Crystal & System & Theory & Remark & Bader charge q of the yttrium atom [e] & Total ligand charge from Bader analysis [e] & Displacement of the Y atom away from the surface [Å] & Shortest Y–surface bond length [Å] & CN of Y to the surface (remaining bonds, excluding ligands) \\
\hline
fluorinated bixbyite Y$_{2}$O$_{3}$(111) with 3.1 F/nm² & top Y atom (originally bonded to 3 O and 3 F) carrying 3 CH3 (the surface has 3 F fewer), 1.94 nm² slab cell & r2SCAN+rVV10 & a state may be metastable & 2.15 & -2.25 & 0.03 & 2.18 & 3 \\